Relaxed structures from a DFT study of interstitial C near the interface of amorphous HfO2 on amorphous InGaZn4O7

They can include metastable forms and reference structures, such as a clean host or a free molecule. Learned potentials proposed many of the starting structures, and made any amorphous part.

A periodic cell (CGa11Hf40In11O157Zn44, charge +2), relaxed in r2SCAN:
264
Lattice="11 0 0 0 11 0 0 0 26.5684" pbc="T T T"
O 4.402 8.682 0.191
O 2.974 6.56 0.592
O 0.036 7.222 0.668
O 9.768 9.578 0.848
In 1.485 2.533 0.883
O 6.809 8.986 0.892
Zn 0.279 10.808 0.982
Zn 7.378 7.128 1.165
O 6.18 5.591 1.282
Zn 5.93 1.828 1.404
O 5.177 0.025 1.511
O 1.323 4.519 1.45
Zn 2.856 8.409 1.469
In 8.016 10.525 1.588
O 1.858 9.984 1.679
Zn 4.413 6.037 1.926
O 10.873 1.595 1.974
Zn 3.353 0.074 2.228
O 7.815 1.471 2.261
Zn 10.223 7.974 2.264
O 5.335 3.306 2.444
O 2.64 1.871 2.498
Zn 5.574 9.138 2.493
O 8.889 4.135 2.672
Zn 6.904 4.376 2.679
Ga 9.317 2.376 2.76
O 8.458 7.284 2.804
O 4.267 7.812 2.864
Zn 1.474 5.171 3.225
O 3.464 5.434 3.587
O 7.082 9.963 3.569
Zn 0.998 1.834 3.729
In 3.757 3.239 3.737
O 0.121 6.481 3.702
O 10.289 9.152 3.954
O 4.034 10.566 4.044
In 9.049 5.705 4.136
Zn 5.829 0.233 4.392
O 1.73 3.53 4.439
O 9.981 1.863 4.486
Zn 8.229 8.694 4.493
O 7.075 4.884 4.597
Ga 3.664 7.058 4.572
O 2.217 8.333 4.589
Zn 10.177 10.928 4.735
Ga 0.437 7.923 4.811
O 5.07 2.075 5
O 1.293 0.291 5.105
Ga 2.757 10.015 5.179
Zn 6.411 3.362 5.496
O 8.289 7.181 5.696
O 5.07 7.375 5.709
Zn 1.046 4.665 5.927
O 10.046 4.934 5.882
Zn 9.583 3.037 6.105
Zn 6.542 6.137 6.101
O 8.919 10.379 6.115
O 2.373 6.056 6.288
O 6.031 10.848 6.388
O 0.105 7.909 6.61
Ga 1.206 1.323 6.67
Zn 4.689 1.314 6.748
O 7.793 2.399 6.738
Zn 5.393 8.982 6.731
O 0.462 2.96 6.937
O 5.39 4.488 6.892
O 3.316 9.479 6.893
Ga 7.713 0.484 6.957
O 2.881 1.119 7.42
Zn 3.724 5.255 7.447
In 9.491 6.537 7.353
Zn 10.203 9.534 7.386
Zn 1.997 7.607 7.57
O 0.149 0.242 7.737
O 7.67 5.478 7.995
O 6.391 8.315 8.325
In 6.622 3.613 8.429
O 5.259 1.993 8.504
Ga 2.678 10.42 8.47
Zn 0.642 3.853 8.732
O 7.739 0.243 8.772
O 10.721 5.56 8.786
O 3.526 6.844 8.829
O 9.434 8.362 8.789
O 2.616 4.097 8.874
O 1.511 9.022 8.883
Zn 3.331 2.312 9.217
Zn 4.655 8.321 9.371
Ga 0.252 0.878 9.472
Zn 5.778 0.501 9.598
In 6.762 6.419 9.604
O 4.228 10.21 9.59
O 10.689 2.553 9.833
In 7.74 9.314 9.812
O 2.058 0.71 9.851
O 5.373 4.855 10.059
In 10.989 8.893 10.341
O 7.392 3.061 10.433
In 3.3 5.451 10.408
Zn 8.281 1.292 10.504
Ga 10.297 5.884 10.522
O 10.147 10.837 10.46
O 6.054 7.973 10.813
O 8.435 6.088 10.917
O 4.062 2.048 11.055
O 6.893 10.937 11.11
O 0.53 7.077 11.195
Zn 5.577 3.27 11.336
O 8.943 8.842 11.542
In 3.367 10.924 11.502
Zn 8.419 4.224 11.652
Zn 10.743 2.571 11.785
O 10.421 4.503 11.762
O 1.628 9.721 11.982
O 2.308 4.496 12.066
O 3.705 6.83 12.096
Zn 9.454 10.557 12.331
O 9.09 1.516 12.397
Zn 2.043 7.879 12.353
Zn 2.712 2.592 12.468
Ga 5.177 7.907 12.472
Zn 8.309 7.357 12.573
O 4.727 9.684 12.652
O 0.982 1.779 13.006
Zn 6.426 10.737 12.974
Zn 0.633 5.322 13.104
O 5.101 3.899 13.159
O 3.62 0.886 13.436
Zn 3.552 5.17 13.433
O 6.5 6.998 13.394
O 8.158 4.062 13.576
Zn 1.131 10.726 13.673
O 6.575 1.558 13.827
Zn 6.443 5.029 13.918
O 1.428 6.95 13.95
Ga 8.306 2.233 13.975
O 9.488 6.665 13.96
O 10.225 9.88 14.003
O 7.217 9.533 14.307
Zn 10.815 8.005 14.391
Hf 4.763 2.175 14.616
Zn 4.007 10.132 14.594
O 2.832 3.081 14.717
O 10.908 4.263 14.651
O 4.476 8.15 14.875
O 2.182 9.438 14.916
Hf 0.863 2.496 15.026
O 9.579 1.737 15.284
Hf 9.227 5.179 15.319
O 3.34 5.596 15.258
O 1.073 0.602 15.544
Hf 6.457 7.836 15.471
Hf 8.785 10.168 15.474
O 7.169 5.881 15.556
Hf 2.627 7.428 15.698
O 4.714 0.636 15.978
O 5.129 3.589 16.036
O 8.066 3.729 16.235
O 8.442 8.281 16.191
O 0.637 7.969 16.304
O 7.583 0.557 16.36
Hf 1.3 10.073 16.748
Hf 3.179 4.271 16.775
O 1.498 3.063 16.86
O 10.233 9.897 16.876
O 5.379 6.757 17.032
O 5.998 9.265 16.994
O 9.784 5.933 17.119
Hf 8.717 2.098 17.304
Hf 6.459 4.862 17.292
O 2.953 8.793 17.299
Hf 5.905 0.237 17.543
O 2.453 6.06 17.616
Hf 10.022 7.856 17.551
O 2.094 0.63 18.159
O 10.138 3.461 18.154
Hf 4.665 8.241 18.17
O 10.216 1.049 18.277
O 4.679 4.432 18.293
O 7.49 3.331 18.575
O 7.541 5.994 18.61
O 7.644 0.697 18.79
Hf 0.762 2.386 18.778
O 0.723 10.031 18.929
O 8.834 8.813 18.984
O 4.879 10.143 18.96
O 2.265 3.824 19.06
O 5.231 1.707 19.162
Hf 9.072 4.819 19.234
O 0.417 7.486 19.232
C 1.531 0.161 19.307
Hf 1.841 5.852 19.58
Hf 9.392 10.725 19.576
O 5.685 7.627 19.825
Hf 4.145 3.457 19.956
O 0.006 5.119 20.202
O 2.899 7.688 20.261
Hf 7.655 7.837 20.343
O 2.429 10.5 20.266
Hf 7.165 2.167 20.361
Hf 4.454 0.234 20.537
Hf 1.125 8.793 20.608
O 8.892 6.413 20.731
O 0.292 2.387 20.837
O 8.88 1.141 20.897
O 3.23 1.854 20.919
O 8.662 3.721 20.864
O 3.37 5.138 20.922
O 5.839 3.621 21.039
O 10.827 10.427 21.119
O 8.278 9.599 21.336
O 6.216 0.612 21.387
Hf 1.437 0.961 21.609
Hf 4.612 7.595 21.607
O 4.687 9.649 21.849
Hf 10.35 5.83 22.018
O 10.73 7.999 22.142
O 1.376 6.148 22.222
O 6.651 8.013 22.225
Hf 9.539 2.416 22.31
O 5.34 5.884 22.45
O 7.499 2.524 22.713
O 1.724 9.572 22.683
Hf 6.577 10.125 22.766
Hf 6.478 4.311 22.921
Hf 9.818 9.941 22.913
Hf 3.132 5.02 22.995
O 0.008 1.042 23.113
O 1.929 3.498 23.147
O 10.407 4.118 23.07
O 8.117 5.673 23.273
O 3.447 7.349 23.251
O 8.283 0.128 23.511
O 2.585 1.024 23.488
O 4.655 3.63 23.642
Hf 1.358 7.728 23.59
O 8.677 8.574 24.023
O 5.743 0.618 24.164
Hf 7.152 7.21 24.214
Hf 0.699 2.662 24.49
O 5.889 8.929 24.51
O 9.459 2.314 24.551
O 10.961 9.531 24.605
Hf 4.062 1.979 24.741
O 10.931 6.758 24.72
Hf 1.894 10.562 24.715
Hf 7.516 1.681 24.766
Zn 9.207 4.415 24.8
O 2.433 5.834 24.808
O 7.308 3.816 24.948
O 5.588 6.175 25.155
O 2.296 8.622 25.198
Hf 3.925 7.315 25.411
O 3.64 0.111 25.673
O 2.502 2.899 25.679
O 0.007 4.129 25.732
Hf 9.856 8.171 25.766
O 0.841 0.916 25.9
O 8.26 6.94 25.957
O 5.467 2.499 26.138
Hf 5.512 10.251 26.097
Zn 5.998 4.481 26.239
O 7.338 0.365 26.282
Hf 1.112 5.74 26.417

A periodic cell (CGa11Hf40In11O157Zn44, charge +2), relaxed in r2SCAN:
264
Lattice="11 0 0 0 11 0 0 0 26.5684" pbc="T T T"
O 4.393 8.639 0.164
O 2.955 6.511 0.599
O 10.985 7.184 0.668
In 1.486 2.511 0.877
O 6.784 8.961 0.916
O 9.733 9.54 0.906
Zn 0.225 10.792 0.991
Zn 7.355 7.102 1.155
O 6.17 5.56 1.302
Zn 5.909 1.801 1.426
O 1.292 4.489 1.467
Zn 2.851 8.388 1.463
O 5.175 10.993 1.506
O 1.856 9.976 1.592
In 7.99 10.498 1.628
Zn 4.408 6.012 1.945
O 10.859 1.578 1.982
Zn 3.341 0.056 2.197
O 7.796 1.452 2.284
Zn 10.188 7.959 2.27
O 2.631 1.852 2.496
O 5.324 3.283 2.464
Zn 5.548 9.118 2.52
O 8.879 4.118 2.674
Zn 6.895 4.349 2.693
Ga 9.303 2.359 2.768
O 8.428 7.265 2.809
O 4.234 7.791 2.863
Zn 1.456 5.156 3.235
O 3.446 5.415 3.594
O 7.055 9.945 3.589
Zn 0.984 1.823 3.723
In 3.74 3.221 3.745
O 0.109 6.476 3.7
O 10.269 9.146 3.959
O 4.018 10.554 4.022
In 9.033 5.695 4.133
Zn 5.806 0.23 4.395
O 1.717 3.514 4.445
O 9.97 1.855 4.495
Zn 8.214 8.69 4.51
O 7.066 4.87 4.605
Ga 3.628 7.036 4.593
O 2.198 8.333 4.582
Zn 10.166 10.922 4.74
Ga 0.42 7.92 4.809
O 5.056 2.066 5.006
O 1.281 0.284 5.099
Ga 2.747 10.012 5.17
Zn 6.397 3.352 5.503
O 8.27 7.173 5.697
O 5.056 7.372 5.701
Zn 1.04 4.669 5.926
O 10.039 4.933 5.875
Zn 9.574 3.038 6.109
Zn 6.524 6.13 6.095
O 8.902 10.366 6.111
O 2.377 6.067 6.27
O 6.018 10.841 6.388
O 0.094 7.907 6.61
Ga 1.193 1.329 6.657
O 7.783 2.396 6.738
Zn 5.377 8.974 6.733
Zn 4.684 1.307 6.754
Ga 7.702 0.48 6.949
O 0.459 2.969 6.935
O 5.374 4.49 6.891
O 3.309 9.479 6.885
In 9.476 6.539 7.343
O 2.87 1.121 7.402
Zn 10.2 9.539 7.385
Zn 3.713 5.265 7.459
Zn 1.994 7.626 7.564
O 0.12 0.265 7.725
O 7.656 5.483 7.994
O 6.374 8.321 8.331
In 6.609 3.623 8.431
O 5.249 2 8.504
Ga 2.674 10.437 8.459
Zn 0.643 3.861 8.729
O 7.724 0.244 8.763
O 10.711 5.561 8.758
O 3.513 6.867 8.836
O 9.418 8.372 8.787
O 2.613 4.12 8.873
O 1.488 9.053 8.857
Zn 3.328 2.334 9.201
Zn 4.649 8.338 9.398
Ga 0.245 0.9 9.46
Zn 5.786 0.51 9.593
In 6.746 6.435 9.598
O 4.224 10.232 9.576
O 2.054 0.747 9.832
O 10.668 2.571 9.821
In 7.727 9.319 9.817
O 5.365 4.866 10.053
In 10.972 8.927 10.325
O 7.383 3.072 10.431
In 3.303 5.478 10.423
O 10.125 10.872 10.45
Zn 8.294 1.311 10.477
Ga 10.281 5.898 10.486
O 6.053 7.979 10.83
O 8.426 6.101 10.901
O 4.058 2.082 11.049
O 0.516 7.094 11.143
O 6.91 10.96 11.11
Zn 5.576 3.304 11.352
O 8.951 8.859 11.544
In 3.373 10.955 11.489
Zn 8.412 4.236 11.646
O 10.406 4.523 11.735
Zn 10.725 2.593 11.776
O 1.616 9.751 11.898
O 2.279 4.549 12.044
O 3.714 6.847 12.114
Zn 2.056 7.908 12.23
Zn 9.416 10.584 12.324
O 9.075 1.543 12.393
Zn 2.692 2.621 12.394
Ga 5.177 7.927 12.516
Zn 8.318 7.361 12.554
O 4.747 9.72 12.597
O 0.979 1.784 12.966
Zn 6.427 10.767 12.97
Zn 0.589 5.388 13.063
O 5.129 3.96 13.175
O 3.682 0.906 13.441
O 6.545 7.047 13.411
Zn 3.488 5.091 13.521
O 8.162 4.075 13.576
Zn 1.079 10.818 13.567
O 6.547 1.591 13.837
O 1.4 7.04 13.846
Zn 6.473 5.101 13.896
O 9.517 6.645 13.93
Ga 8.283 2.245 13.966
O 10.233 9.929 13.994
Zn 10.771 8.049 14.339
O 7.226 9.606 14.345
O 2.862 3.15 14.451
Zn 4.059 10.217 14.542
Hf 4.765 2.222 14.634
O 10.891 4.237 14.606
O 4.529 8.198 14.75
O 2.183 9.565 14.746
Hf 1.029 2.62 15.003
O 9.426 1.599 15.308
Hf 9.238 5.188 15.318
O 3.152 5.665 15.337
O 1.059 0.723 15.513
Hf 2.664 7.6 15.465
Hf 6.507 7.879 15.528
Hf 8.802 10.255 15.488
O 7.221 5.913 15.563
O 4.7 0.679 16.013
O 5.029 3.704 16.05
O 8.058 3.719 16.234
O 0.688 8.028 16.224
O 8.485 8.338 16.185
O 7.507 0.495 16.459
Hf 1.325 10.118 16.607
O 1.632 3.282 16.834
O 10.292 9.953 16.913
Hf 3.26 4.524 17
O 5.35 6.699 16.976
O 9.834 5.991 17.076
O 2.995 8.886 17.091
O 5.909 9.168 17.07
Hf 8.666 2.055 17.308
Hf 6.496 4.852 17.272
Hf 5.808 0.137 17.604
Hf 10.113 7.891 17.552
O 2.091 0.83 17.979
O 2.829 6.298 18.002
O 10.11 3.526 18.069
Hf 4.462 8.043 18.205
O 10.181 1.105 18.358
O 4.807 4.42 18.4
O 7.502 3.307 18.599
O 7.555 6.005 18.581
O 7.563 0.641 18.845
Hf 0.699 2.589 18.789
O 1.123 10.105 18.838
O 8.847 8.797 18.935
C 1.484 0.368 19.012
O 4.684 10.051 18.985
O 2.3 3.94 19.132
O 5.2 1.665 19.21
O 0.489 7.595 19.24
Hf 9.041 4.818 19.256
Hf 9.275 10.721 19.612
Hf 1.868 5.922 19.828
O 5.653 7.567 19.819
Hf 4.192 3.446 20.023
O 10.964 5.15 20.17
Hf 7.639 7.832 20.269
Hf 7.135 2.133 20.394
O 2.926 7.734 20.391
Hf 4.423 0.145 20.605
O 8.846 6.41 20.732
Hf 1.192 8.923 20.66
O 0.313 2.425 20.781
O 2.542 10.453 20.839
O 8.869 1.18 20.889
O 8.669 3.749 20.906
O 3.296 1.891 20.999
O 3.515 5.175 21.039
O 10.824 10.441 21.026
O 5.87 3.621 21.093
O 8.293 9.618 21.268
O 6.222 0.578 21.422
Hf 1.523 1.045 21.632
Hf 4.688 7.551 21.663
O 4.792 9.568 21.924
Hf 10.261 5.798 22.046
O 10.75 7.93 22.14
O 1.37 6.038 22.168
O 6.75 8.005 22.178
Hf 9.552 2.401 22.321
O 5.577 5.955 22.61
O 7.524 2.475 22.733
Hf 6.671 10.085 22.764
O 1.462 9.527 22.873
Hf 9.939 9.879 22.94
Hf 6.521 4.252 22.98
O 0.023 1.052 23.078
O 1.932 3.372 23.081
O 10.47 4.067 23.064
Hf 3.102 4.904 23.053
O 8.262 5.604 23.315
O 3.454 7.264 23.265
O 8.372 0.1 23.504
O 2.568 0.944 23.542
O 4.662 3.59 23.645
Hf 1.366 7.6 23.586
O 8.704 8.516 23.961
O 5.786 0.578 24.193
Hf 7.13 7.149 24.151
Hf 0.69 2.612 24.502
O 5.954 8.885 24.502
O 9.488 2.298 24.568
O 10.911 6.739 24.716
Hf 7.569 1.611 24.775
Hf 4.077 1.91 24.767
Zn 9.222 4.401 24.81
O 2.386 5.765 24.807
O 10.84 9.642 24.784
Hf 1.86 10.494 24.792
O 7.306 3.758 24.968
O 5.581 6.141 25.212
O 2.244 8.534 25.21
Hf 3.91 7.245 25.432
O 3.655 0.06 25.692
O 2.51 2.881 25.66
O 0.007 4.102 25.738
Hf 9.812 8.156 25.776
O 0.834 0.927 25.933
O 8.208 6.939 25.935
Hf 5.536 10.195 26.094
O 5.43 2.478 26.177
O 7.364 0.322 26.299
Zn 5.987 4.438 26.264
Hf 1.082 5.713 26.445

A periodic cell (CGa11Hf40In11O157Zn44, charge +2), relaxed in r2SCAN:
264
Lattice="11 0 0 0 11 0 0 0 26.5684" pbc="T T T"
O 4.407 8.525 0.08
O 2.945 6.348 0.618
O 10.945 7.084 0.605
In 1.44 2.573 0.758
O 9.701 9.488 0.925
O 6.736 8.947 0.973
O 1.883 9.947 1.105
Zn 0.095 10.817 1.079
Zn 7.325 7.094 1.161
O 6.162 5.53 1.322
Zn 5.864 1.755 1.432
O 1.217 4.48 1.414
Zn 2.864 8.315 1.387
O 5.151 10.94 1.529
In 7.955 10.488 1.638
Zn 3.283 0.049 2.048
O 10.823 1.58 1.997
Zn 4.413 5.974 1.988
Zn 10.145 7.901 2.225
O 7.763 1.427 2.333
O 2.586 1.851 2.37
O 5.373 3.228 2.555
Zn 5.487 9.127 2.572
O 8.878 4.117 2.676
Zn 6.905 4.339 2.711
Ga 9.266 2.352 2.782
O 8.399 7.252 2.814
O 4.16 7.782 2.833
Zn 1.435 5.163 3.169
O 3.414 5.397 3.595
O 7.004 9.943 3.613
Zn 0.959 1.834 3.669
In 3.7 3.187 3.699
O 0.099 6.5 3.656
O 10.253 9.175 3.918
O 3.933 10.587 3.934
In 9.02 5.699 4.132
Zn 5.736 0.257 4.359
O 1.689 3.51 4.389
O 9.944 1.873 4.511
O 2.163 8.362 4.549
Zn 8.191 8.707 4.505
O 7.066 4.874 4.622
Ga 3.561 7.018 4.612
Zn 10.136 10.942 4.729
Ga 0.387 7.948 4.779
O 4.991 2.07 5.018
O 1.26 0.311 5.067
Ga 2.724 10.036 5.146
Zn 6.338 3.363 5.486
O 5.038 7.397 5.65
O 8.259 7.191 5.687
Zn 1.045 4.687 5.879
O 10.046 4.96 5.859
Zn 9.554 3.069 6.101
Zn 6.503 6.152 6.077
O 8.877 10.376 6.097
O 2.386 6.102 6.227
O 5.989 10.859 6.362
Ga 1.176 1.361 6.622
O 0.087 7.939 6.586
O 7.756 2.421 6.721
Zn 5.364 8.987 6.7
Zn 4.664 1.315 6.763
Ga 7.675 0.504 6.916
O 0.468 3.011 6.912
O 5.35 4.529 6.887
O 3.291 9.503 6.858
In 9.466 6.569 7.324
O 2.843 1.142 7.384
Zn 10.193 9.577 7.368
Zn 3.697 5.308 7.474
Zn 1.984 7.677 7.545
O 0.091 0.319 7.699
O 7.651 5.51 7.978
O 6.356 8.346 8.302
In 6.587 3.661 8.419
Ga 2.674 10.48 8.447
O 5.228 2.036 8.495
O 7.706 0.28 8.735
Zn 0.653 3.902 8.703
O 10.716 5.598 8.723
O 3.487 6.913 8.827
O 9.402 8.41 8.764
O 1.468 9.114 8.832
O 2.615 4.174 8.887
Zn 3.326 2.385 9.204
Ga 0.255 0.949 9.434
Zn 4.643 8.377 9.381
Zn 5.78 0.553 9.584
In 6.749 6.478 9.573
O 4.218 10.274 9.565
O 2.063 0.806 9.824
O 10.698 2.621 9.819
In 7.718 9.364 9.799
O 5.36 4.926 10.053
In 10.946 8.972 10.295
Zn 8.288 1.383 10.421
O 7.371 3.139 10.414
In 3.307 5.531 10.45
O 10.121 10.919 10.405
Ga 10.298 5.935 10.453
O 6.082 8.042 10.805
O 8.444 6.154 10.864
O 4.079 2.154 11.047
O 6.923 0.02 11.089
O 0.532 7.144 11.083
Zn 5.585 3.402 11.4
In 3.378 0.032 11.495
O 8.962 8.906 11.531
Zn 8.423 4.298 11.621
O 10.428 4.575 11.716
Zn 10.773 2.648 11.776
O 1.626 9.826 11.889
O 2.304 4.638 12.105
O 3.726 6.944 12.074
Zn 2.075 7.974 12.128
O 9.085 1.641 12.312
Zn 9.395 10.668 12.262
Zn 2.763 2.706 12.411
Zn 8.32 7.384 12.519
Ga 5.192 8.002 12.483
O 4.734 9.785 12.575
Zn 6.374 10.877 12.934
O 1.022 1.825 13.006
Zn 0.572 5.484 13.054
O 5.155 4.081 13.224
O 6.547 7.114 13.398
O 3.767 1.003 13.457
O 8.182 4.178 13.551
Zn 1.09 10.874 13.56
Zn 3.472 5.147 13.67
O 6.542 1.695 13.794
O 1.377 7.18 13.765
Ga 8.276 2.349 13.875
O 9.538 6.68 13.897
O 10.245 10.078 13.935
Zn 6.505 5.171 14.009
Zn 10.698 8.17 14.232
O 7.192 9.71 14.291
O 2.946 3.239 14.407
O 10.937 4.304 14.606
Zn 4.099 10.351 14.594
Hf 4.815 2.316 14.713
O 4.522 8.302 14.745
O 2.186 9.854 14.846
Hf 1.117 2.717 14.968
O 9.373 1.628 15.183
Hf 2.608 7.8 15.342
Hf 9.289 5.26 15.356
Hf 8.765 10.485 15.38
O 3.092 5.856 15.485
Hf 6.544 7.971 15.457
O 7.301 6.037 15.629
O 1.063 0.98 15.85
O 4.731 0.746 16.064
O 5.089 3.823 16.126
O 0.572 8.276 16.051
O 8.502 8.517 16.073
O 8.053 3.803 16.18
O 7.449 0.623 16.425
O 1.81 3.543 16.754
Hf 1.246 10.203 16.77
O 10.116 10.288 16.936
O 9.852 6.208 17.04
O 5.331 6.56 17.025
O 5.948 9.143 17.011
O 2.921 8.803 17.123
Hf 8.609 2.148 17.245
Hf 3.502 4.78 17.212
Hf 6.64 4.831 17.432
Hf 10.005 8.142 17.411
Hf 5.868 0.134 17.653
O 10.166 3.858 17.758
Hf 4.512 7.98 18.166
O 1.616 0.709 18.379
O 10.142 1.519 18.358
Hf 0.783 2.899 18.384
O 7.323 3.087 18.474
O 3.041 6.354 18.501
O 5.003 4.396 18.612
O 0.528 9.113 18.568
O 7.789 5.981 18.777
O 7.689 0.524 18.878
O 4.709 9.931 18.908
O 2.579 3.832 19.044
O 8.858 8.73 18.998
O 5.084 1.486 19.153
C 0.74 0.574 19.326
Hf 9.638 5.219 19.251
Hf 9.599 10.725 19.49
O 0.282 6.633 19.563
O 5.655 7.516 19.85
Hf 4.291 3.165 20.092
O 0.338 4.081 20.12
O 0.911 1.572 20.238
Hf 1.948 5.558 20.171
Hf 7.718 7.699 20.32
Hf 7.389 2.049 20.416
Hf 1.082 8.627 20.408
O 8.878 3.697 20.475
O 2.447 10.175 20.608
Hf 4.422 10.944 20.566
O 9.198 1.167 20.865
O 9.041 6.396 21.045
O 2.697 7.429 20.968
O 5.979 3.431 21.1
O 10.922 10.15 21.123
O 6.284 0.47 21.312
O 3.421 1.564 21.284
O 8.38 9.525 21.335
O 3.45 4.692 21.363
Hf 10.339 2.75 21.516
Hf 4.747 7.377 21.726
O 4.779 9.45 21.901
Hf 1.711 0.498 22.051
O 0.054 7.911 22.171
O 6.771 7.956 22.197
O 1.237 5.671 22.342
O 1.39 2.849 22.609
O 5.771 5.852 22.594
O 7.697 2.426 22.692
Hf 6.67 10.016 22.663
Hf 10.023 6.088 22.81
O 10.838 0.946 22.923
Hf 9.923 9.779 22.876
Hf 6.454 4.014 23.044
O 10.189 3.994 23.069
Hf 2.652 4.268 23.211
O 1.75 9.628 23.152
Hf 1.699 7.54 23.43
O 3.746 7.445 23.474
O 4.536 3.385 23.584
O 8.189 5.398 23.627
O 9.004 7.975 23.707
O 8.312 10.748 23.654
O 2.347 0.882 23.938
O 5.732 0.594 24.195
Hf 7.083 7.063 24.151
Hf 0.454 2.255 24.49
O 6.2 8.911 24.518
Hf 7.709 1.425 24.632
O 0.014 6.668 24.604
O 2.438 5.677 24.696
O 10.757 9.682 24.826
Hf 4.095 1.781 24.85
Zn 9.114 4.021 24.901
O 7.122 3.447 25.036
O 9.527 2.02 25.086
O 2.352 3.041 25.221
O 5.637 6 25.239
Hf 1.875 10.257 25.214
O 2.078 8.22 25.345
Hf 3.944 7.027 25.489
O 10.997 4.04 25.657
Hf 9.885 8.09 25.73
O 3.725 10.952 25.794
O 8.163 7.106 25.956
O 0.861 0.916 26.09
Hf 5.598 10.104 26.094
O 7.256 0.375 26.346
Zn 5.895 4.318 26.337
Hf 1.077 5.657 26.323
O 4.949 2.585 26.427
